Calculated properties

With r2SCAN+D3(BJ), we obtain for La on the Ta site in TaWS4 (P-6m2, no. 187) (1 out of 4) a length of lattice vector a of 3.335 angstrom, a c-axis lattice parameter of 12.32 angstrom, an avg. dopant–NN distance (6 neighbors) of 2.680 angstrom and a volume change per atom of 5.859 %.
With rVV10, we obtain for Mo4Se3Te5 (Pm) a length of lattice vector a of 6.264 angstrom, a b-axis lattice constant of 3.468 angstrom and a c-axis lattice parameter of 13.69 angstrom.
With GGA-PBE, we obtain for a film, in (111) orientation, of Zr3Al (~8 Å thick) a length of lattice vector a of 6.196 angstrom, a mean distance to the closest neighbouring atom of 3.016 angstrom and a distance between the outermost atomic planes of 5.013 angstrom.
With GGA-PBE, we obtain for Al on the Sn site (site 1 of 4) in GeSn2N4 (Pm, no. 6) (x_Al = 12.5%) a length of lattice vector a of 8.508 angstrom, a b-axis lattice constant of 3.306 angstrom, a c-axis lattice parameter of 8.552 angstrom, an avg. dopant–NN distance (4 neighbors) of 1.924 angstrom and a volume change per atom of -1.890 %.